Calculated properties

Calculations on the reaction O-SiHMe(OEt)* + O3 → O-SiH(OEt)(OOOMe)* (oxidant's insertion; following O-H* + SiHMe(OEt)2 → O-SiHMe(OEt)* + EtOH; the grafted Si is bonded to one O of the surface) on α-cristobalite SiO2(101) with 4.9 Q3 silanols (single Si-OH) per nm² (1.63 nm² cell) with r²SCAN+rVV10 (remark: not checked against measurements) yield an adsorption energy before reaction (negative if bound) of -0.30 eV, a reaction energy (from the separated reactants to the product) of -2.92 eV and a reaction energy (from the separated reactants to the product, at the best site found) of -3.01 eV. With rev-vdW-DF2//r²SCAN+rVV10, we obtain for the etch step (*N)SiF3 + HF(g) → *NH + SiF4(g) (HF breaking the last Si-N back bond; once the site has reacted with 2 HF) on β-Si3N4(0001) (F: 6.0 nm⁻², NH: 6.0 nm⁻²) (1.50 nm² cell) (remark: not checked against measurements) an adsorption energy before reaction (negative if bound) of -0.30 eV, a reaction energy (from the separated reactants to the separated products) of -0.79 eV, a reaction energy (from the separated reactants to the adsorbed products, before desorption) of -0.99 eV and a desorption energy of the gaseous product of 0.20 eV. Calculations on the etch step H(g) → H (on the site's neighbour Si), with none of the surface's bonds parted (the first reaction of H• near the Ge-Si back bond of (*Si)GeH2(OH)) on hydrogen-terminated silicon (111) with one Si-H bond per top-layer atom (1.15 nm² cell) with r²SCAN+rVV10 (remark: not checked against measurements) yield an adsorption energy before reaction (negative if bound) of -0.09 eV and a reaction energy (from the separated reactants to the product) of -0.69 eV. With ωB97M-V//r²SCAN+rVV10, we obtain for the ligand transfer O* + WOF4 → O-WOF3* + F*, which hands F to a top Hf atom (originally bonded to 6 O) on adsorbate-free m-HfO2(-111) (1.31 nm² cell) (remark: not checked against measurements) an adsorption energy before reaction (negative if bound) of -3.42 eV and a reaction energy (from the separated reactants to the product) of -3.03 eV. Calculations on the reaction OH* + AcOH → OAc* + H2O (surface group's replacement) on amorphous InGaZnO4 with 6.9 OH per nm² (1.16 nm² cell) with r²SCAN+rVV10 (remark: not checked against measurements; one patch of a glass that a learned potential made) yield an adsorption energy before reaction (negative if bound) of -1.42 eV, a reaction energy (from the separated reactants to the separated products) of -0.57 eV, a reaction energy (from the separated reactants to the separated products, at the best site found) of -0.64 eV, a reaction energy (from the separated reactants to the adsorbed products, before desorption) of -1.41 eV and a desorption energy of the gaseous product of 0.84 eV. Calculations on the etch step (*Ge)(*GeH)2Ge(OH) + H2O(g) → (*GeH)2Ge(OH)2 + *GeH (H2O breaking the Ge-Ge back bond) on Ge(110), with one H on each top Ge atom (1.36 nm² cell) with HSE06-D3(BJ)//r²SCAN+rVV10 with a ωB97M-V cluster correction (remark: not checked against measurements) yield an adsorption energy before reaction (negative if bound) of -0.35 eV and a reaction energy (from the separated reactants to the product) of 0.35 eV. Calculations on the etch step *GaCl + HCl(g) → *GaCl-Cl + H (on 1 N), where Cl is shared with Ga and Ga (HCl splitting its H-Cl bond) on GaN(0001), with three Cl for every four top Ga atoms (at a site where one Ga atom starts bonded to N at 1.94, N at 1.95, N at 1.97, Cl at 2.17 Å, 1.05 nm² cell) with ωB97M-V//r²SCAN+rVV10 (remark: not checked against measurements; the polar slab has an unscreened field) yield an adsorption energy before reaction (negative if bound) of -0.20 eV and a reaction energy (from the separated reactants to the product) of 0.93 eV. Calculations on the reaction SnCl2(g) → SnCl2* (addition to dangling bonds; the Sn atom bridges the two sites) at the two atoms of one dimer (bare Ge and bare Ge) on otherwise chlorine-covered, 2×1-reconstructed (001) surface of silicon (2.36 nm² cell) with HSE06-D3(BJ)//r²SCAN+rVV10 with a ωB97M-V cluster correction (remark: not checked against measurements; one of the step's bonds has already formed) yield an adsorption energy before reaction (negative if bound) of -0.88 eV. Calculations on the ligand transfer O* + BBr3 → O-BBr2* + Br*, which hands Br to a top Mg atom (originally bonded to 5 O) on clean MgO(100) (1.41 nm² cell) with ωB97M-V//r²SCAN+rVV10 (remark: not checked against measurements) yield an adsorption energy before reaction (negative if bound) of -2.45 eV. With ωB97M-V//r²SCAN+rVV10, we obtain for the ligand transfer F* + Al(CH3)3 → CH3* + AlF(CH3)2, which hands CH3 to a top La atom (originally bonded to 9 F; already with 1 CH3 in place of as many F) on (0001) facet of LaF3 (1.33 nm² cell) (remark: not checked against measurements) an adsorption energy before reaction (negative if bound) of -1.53 eV and a reaction energy (from the separated reactants to the adsorbed products, before desorption) of -0.18 eV. With r²SCAN+rVV10, we obtain for the reaction AsH2C(CH3)3(g) → AsHC(CH3)3* + H* (dissociative adsorption; AsHC(CH3)3 goes to the Ga atom and H to the P atom) at two bonded surface atoms (bare Ga and bare P) on pristine (110) facet of GaP (1.25 nm² cell) (remark: not checked against measurements) an adsorption energy before reaction (negative if bound) of -1.08 eV and a reaction energy (from the separated reactants to the product) of -1.13 eV. With rev-vdW-DF2//r²SCAN+rVV10, we obtain for the etch step SF4(g) → F (on 2 Zn) + SF3 (on 1 O) (SF4 breaking its S-F bond) on bare wurtzite ZnO(10-10) (1.34 nm² cell) (remark: not checked against measurements; the adsorbed state is a chemically bound adduct; the path starts from an adduct) an adsorption energy before reaction (negative if bound) of -1.32 eV.